Simulation summary

Calculations on Ca8Sb4H2O in I4/mmm with r2SCAN meta-GGA yield a mean electron effective mass of 0.86 m_e.

Calculations on Ra2PoO in P4/nmm with r2SCAN+rVV10 yield an electron mass (in the ab plane) of 0.29 m_e and an electron mass (along c) of 0.85 m_e.